Calculated properties

crystal  symmetry  case  method  remark  calculated gap between filled and empty levels [eV]
WMoSSe₃  P-6m2, #187  point defect Bi_Mo, 1 in every 6 substituted  rVV10  -  0.000
In2Ga5As2Sb5  Imm2  neutral Ga vacancy (site 2 of 3), 28-atom cell  hybrid DFT (HSE06)  -  0.000
In₇GaP₅As₃  P3m1, #156  neutral point defect V_In (site 2 of 7), 48-site supercell  DFT (r2SCAN)  -  0.000
GaAl₅N₄P₂  P3m1, #156  point defect As_P (next to 4 Al), 1 in every 8 substituted  r²SCAN+D3(BJ)-ATM  -  0.000
In₄Ga₂P₃Sb₃  C2, #5  neutral point defect Ga_P (next to 1 Ga and 3 In), 24-site supercell  DFT (PBEsol)  doubtful: it relaxed to a cell whose proportions differ from the given one's by over 8%  0.000
B7N4P3  Imm2  C substituting for N (site 3 of 4), 12.5% C  hybrid DFT (HSE06)  -  0.000
In4Ga2P3As3  P-4m2  -  DFT-LDA  -  0.118
GaAlNP  Pmn21  neutral Ga-on-P antisite, 32-atom cell  DFT (PBEsol)  -  0.113
LaSbP₂  Cm, #8  point defect Ba_La, 1 in every 9 substituted  hybrid DFT (HSE06)  -  0.000
Sn₃Ge₃STe₅  P1, #1  -  DFT-LDA  -  0.181
ordered Si₀.₅Ge₀.₅  Pmm2, #25  neutral point defect V_Si (site 4 of 5), 64-site supercell  DFT (r2SCAN)  doubtful: a label or description may not fit the structure that was computed  0.000
MgCr2O4  Cmcm  F substituting for O (next to 3 Cr and 2 Mg), 1 in 24  DFT (PBEsol)  not the ground state  0.000